orthorhombic Dy(SeO3)Cl (Pnma, #62), neutral Se-site vacancy (VSe), Se-rich limit by DFT-r2SCAN → change of net moment without 4f moments 0.0 μB
orthorhombic CuScHfSe4 (Imma, #74), Cu-site vacancy (VCu), defect formation energy minimized over growth conditions by r2SCAN with HSE06 band edges → formation energy with Fermi level in mid gap 0.15 eV
AgIn0.125Ga0.875Se2 (I-42d), random alloy by DFT-HSE06 → theoretical band gap 1.36 eV
InF (P4/nmm), (101) surface, ending in F over In by r2SCAN+rVV10 → tensile surface stress averaged over directions 0.0 N/m
orthorhombic NaTa3O8 (Ibam, #72), Ta-site vacancy (VTa), on the 8j site with fractional coordinates 0.24, 0.26, 0 by r2SCAN with HSE06 band edges (remark: further charges may be stable) → transition level above valence band (+3/+2) 0.99 eV, transition level below conduction band (+3/+2) 3.24 eV, transition level above valence band (+2/0) 1.53 eV, transition level below conduction band (+2/0) 2.70 eV, transition level above valence band (0/-1) 1.91 eV, transition level below conduction band (0/-1) 2.32 eV
MgZnSe2 (R3m), Al on Zn's site, in the growth that favours it most by r2SCAN+rVV10 with HSE06 band edges → formation energy with Fermi level in mid gap -0.42 eV
B2 HoCd(110) surface, outermost layer HoCd, subsurface HoCd by DFT-r2SCAN → outer atoms move out from slab middle (Cd) -0.05 Å, outer atoms move out from slab middle (Ho) -0.03 Å
Fe1−xPtx (x = 0.508) (Fm-3m, #225), random-alloy phase by DFT-r2SCAN → energy of formation -0.23 eV per atom
BaMn2O3 (Immm), (001) surface, ending in BaO over Mn, from the bulk band edges by DFT-HSE06 → electron affinity 0.21 eV
CsSmSiS4 (P212121), Cs vacancy, in the growth that favours it most by r2SCAN+rVV10 with HSE06 band edges (remark: further charges may be stable) → formation energy with Fermi level at valence band top (charge 0) 1.23 eV, formation energy with Fermi level at valence band top (charge -1) 1.92 eV
monoclinic Sr2CaTeO6(010) surface (P2_1/c, #14), outermost layer O, subsurface O and SrO by DFT-r2SCAN → outer atoms move out from slab middle (O) -0.36 Å
orthorhombic AgCuS (silver copper sulfide) (Pnma, #62), Mg-for-Cu substitution (MgCu) by DFT-HSE06 (remark: further charges may be stable) → transition level above valence band (+1/-1) 1.05 eV, transition level below conduction band (+1/-1) 0.17 eV
monoclinic TiSnO4 (Cm, #8), Fe-for-Sn substitution (FeSn), 2a site at x = 0.68, y = 0, z = 0.65, growth conditions giving the lowest defect formation energy by r2SCAN with HSE06 band edges (remark: further charges may be stable) → formation energy with Fermi level in mid gap 0.63 eV
monoclinic Ti2Ir2BiAs (Pm, #6) by DFT-r2SCAN → volume 18.8 Å³ per atom
Na2MgSi5O12 clinopyroxene, Na-on-Mg antisite (NaMg) by r2SCAN with HSE06 band edges (remark: further charges may be stable) → unpaired electrons (charge 0) 1, unpaired electrons (charge -1) 0.00
monoclinic VPS4(001) surface (C2/m, #12), outermost layer 2 S, subsurface S by r2SCAN+rVV10 → surface energy 0.14 J/m²
tetragonal CaPt2Ge2(001) surface (P4/nmm, #129), outermost layer Ca, subsurface Pt and, on the other side, outermost layer Ge, subsurface 2 Pt by DFT-r2SCAN → mean surface energy 1.13 J/m², mean tensile surface stress averaged over directions -0.3 N/m
trigonal Mg2Al2Se5 (P-3m1, #164), Se self-interstitial (Se_i) by DFT-HSE06 (remark: further charges may be stable) → transition level above valence band (+2/+1) 0.31 eV, transition level below conduction band (+2/+1) 1.83 eV, transition level above valence band (+1/0) 0.72 eV, transition level below conduction band (+1/0) 1.42 eV, transition level above valence band (0/-2) 1.18 eV, transition level below conduction band (0/-2) 0.95 eV
m-hafnium oxide, pair made of H in an interstitial position and an Y-for-Hf substitution (H_i–Y_Hf) by DFT-r2SCAN → binding energy (positive if they attract) (Y_Hf(-1) + H_i(+1) → Y_Hf–H_i(0)) 0.39 eV, binding energy (positive if they attract) (Y_Hf(-1) + H_i(-1) → Y_Hf–H_i(-2)) -0.07 eV
BaLa2In2O7 (P42/mnm), (001) surface, ending in Ba2O2 over O, from the bulk band edges by DFT-r2SCAN → electron affinity 0.55 eV
triclinic AuSbS2 (P-1, #2) by r2SCAN+rVV10 → volume 25.5 Å³ per atom
Li2SeO4·H2O (P21), (10-1) surface, ending in H over H, half a plane of O and LiO by DFT-r2SCAN → surface energy 0.30 J/m²
monoclinic ordered Mg0.8Zn0.2O(101) surface (C2/m, #12), outermost layer Mg4ZnO5, subsurface Mg4ZnO5, from the bulk band edges by DFT-HSE06 → ionization potential 5.97 eV
Ca5Mg4Rh4 (I4/m), (110) surface, ending in half a plane of Ca over Ca and Rh by DFT-r2SCAN → tensile surface stress averaged over directions 0.9 N/m